Computed values

crystal	case	theory	remark	binding energy E_b of the iridium 4f7/2 level with respect to the Fermi energy after calibration to one experimental line [eV]	Ir 4f7/2 relative binding energy (substrate line set to zero) [eV]
Ir(111)-(2×2)-O (θ = 1/4, fcc sites)	surface Ir atom (bonded to 9 Ir, and to O of the adsorbate; 1.2 Å below the adsorbate-free surface's top heavy atom) beside intact adsorbed acetylacetone (enol), surface coverage 0.98 nm⁻²	RPBE ΔSCF on r²SCAN+rVV10 geometries	its lab check passed, but had no case like this; a bond of the surface opens	60.81	0.00